First-principles data

Q: What does PBEsol give for a neutral Zn interstitial (Zn_{i}) in Cd1 S2 Zn1 (space group P3m1, No. 156) (36-atom cell, μ_i = μ_i(pure element)) (remark: doubtful)?
A: The formation energy E_f is 2.24 eV.

Q: What does LDA give for Bi2 Ge2 S1 Se1 Te3 (space group Cm, No. 8) (remark: doubtful: it includes the strain energy of another functional's geometry)?
A: The E_form is -0.15 eV/atom.

Task: estimate the WC result for Ta3NbO10 (space group P1) (remark: doubtful: it includes the strain energy of another functional's geometry).
Answer: energy relative to the composition-weighted average of Nb2O5 and Ta2O5 in their C2/c forms 0.436 meV/atom

Task: estimate the r2SCAN result for Cd replacing Ga (Cd_{Ga}) in luzonite-type InGa3As4 (1 out of 12) (remark: doubtful).
Answer: ΔE_sub 0.98 eV

Task: estimate the PW91 result for a neutral Ti-on-Ag antisite defect (Ti_{Ag}) in Ag1 N4 Sc2 Ti1 (space group P-6m2, No. 187) (32-atom cell, μ_i = μ_i(pure element)) (remark: doubtful: it includes the strain energy of another functional's geometry).
Answer: formation energy E_f -7.38 eV

Task: estimate the MACE-MPA-0 (machine-learned potential) result for HfTiGeSiO8 (space group Pm).
Answer: E_form -2.79 eV/atom

Q: What does rev-vdW-DF2 give for In2TeSe (space group R3m)?
A: The V/N is 33.6 Å^3/atom.

Q: What does LDA give for In4Al2N4AsP (space group Cm)?
A: The V/N is 16.7 Å^3/atom.

Task: estimate the r2SCAN+D3(BJ) result for Br substituting for Se in trigonal Se (space group P3121) (1 in 27).
Answer: ΔE_sub 0.68 eV

Task: estimate the PBE result for a (001)-oriented film of Hf1 O2 (around 8 Å in thickness).
Answer: unit-cell parameter a 6.896 Å, unit cell dimension b 6.896 Å, average nearest-neighbor distance ⟨d_NN⟩ 2.005 Å and thickness t measured between outermost atomic centres 6.379 Å

Q: What does PBEsol give for Li2PdH4 (space group I4/mmm)?
A: The unit-cell parameter a is 4.780 Å and the c is 5.591 Å.

Task: estimate the PBEsol result for the (100) facet of Si1 Ti1 (space group Cmmm, No. 65) (10.8 Å thick film).
Answer: average nearest-neighbor distance ⟨d_NN⟩ 2.610 Å, slab thickness between the outermost nuclei 9.106 Å and min. internuclear distance 2.586 Å

Q: What does PBEsol give for the (010) surface of Cd2SnO4 (space group Pbam) (5.0 Å film)?
A: The conduction band minimum below the vacuum level is 4.77 eV.

Q: What does PBEsol give for the (110) facet of Cu1 In1 Te2 (space group I-42d, No. 122) (8.7 Å thick film) (remark: doubtful: it includes the strain energy of another functional's geometry)?
A: The γ_surf is 0.43 J m-2.

Q: What does LDA give for Cs2Pb2Cl3I3 (space group Pmmm)?
A: The V/N is 39.8 Å^3/atom.

Q: What does PBEsol give for P substituting for Se (site 2 of 2) in CdZn4S3Se2 (space group Cm) (1 in 6)?
A: The computed largest energy gap near the Fermi level is 1.135 eV and the computed E_gap (HOMO-LUMO) is 0.000 eV.

Task: estimate the PBE result for a (100)-oriented film of Al1 Co1 (≈8-Å-thick layer, indices in the ordered crystal's lattice basis).
Answer: net spin moment 0.31 μ_B/atom

Q: What does PBEsol give for the (0001) surface of 4H-Ge (space group P63/mmc) (6.6 Å film, hydrogen-capped)?
A: The centre-to-centre vertical distance between the film's highest and lowest atoms other than hydrogen is 4.006 Å and the minimum pair distance r_min (H atoms omitted) is 2.442 Å.

Q: What does SCAN give for the (0001) facet of β-MoSi2 (4.4 Å thick film) (remark: doubtful: it includes the strain energy of another functional's geometry)?
A: The γ_surf is 2.27 J m-2.

Task: estimate the SevenNet-l3i5 (machine-learned potential) result for Al2 Ga2 In1 Sb5 (space group C2, No. 5).
Answer: polycrystalline longitudinal elastic wave velocity v_l 3.474 km s⁻¹, transverse acoustic velocity v_T in polycrystalline form 1.853 km s⁻¹ and θ_D from elastic constants 195.8 K

Task: estimate the PBE result for ZrTiN2 (space group P4/mmm).
Answer: unit-cell parameter a 3.150 Å, c 4.437 Å, density 6.302 g cm⁻³, average nearest-neighbor distance ⟨d_NN⟩ 2.218 Å and min. internuclear distance 2.218 Å

Task: estimate the PBEsol result for the (11-20) surface of Mn2STe (space group R3m) (8.3 Å film).
Answer: computed bandgap energy 0.00 eV

Task: estimate the PBE result for the (001) facet of B1 Co1 (space group Pnma, No. 62) (7.8 Å thick film).
Answer: work function 5.09 eV

Task: estimate the PET-OMat-S (machine-learned potential) result for the (001) facet of B1 CsCl (13.8 Å thick film).
Answer: γ_surf 0.08 J m-2